Computed values

Compound  System  Functional  Remark  Segregation energy relative to a substitutional site in bulk Al3Sc (negative = favorable segregation) [eV]
Ti replacing Sc at the Σ3 (112) symmetric tilt boundary about [1-10] in Cu3Au-type Al3Sc  substitutional at a Sc site 0.9 Å from the GB plane, one solute per 1.64 nm²  DFT (r2SCAN)  not checked against measurements  0.03